At the r2SCAN meta-GGA level, a Ga atom (with a share of the trapped electrons; neighbours O at 1.89, 1.90 and 1.97 Å; nearest metal Zn at 2.47 Å; 3.17 Å from the defect) at interstitial H (charge -1; as a hydroxyl; nearest metals Zn at 2.5 Å, Ga at 2.5 Å, Zn at 2.6 Å, Zn at 2.7 Å and Zn at 3.0 Å) in amorphous gallium zinc oxide with an atomic Ga:Zn ratio of 1:2 (remark: not checked against measurements; a learned potential made the glass; metals trap two of the electrons, and in HSE06 such forms are almost never as stable as charge +1; includes a lasting rearrangement of the glass; without the cell's charged background, about 0.2 eV higher per unit of positive charge; with the core hole its sign may differ) shows an initial-state Ga 1s binding energy relative to the average for gallium in the defect-free film of -0.23 eV and an initial-state Ga 1s core-level binding energy shift relative to the same atom in the defect-free structure of -0.22 eV.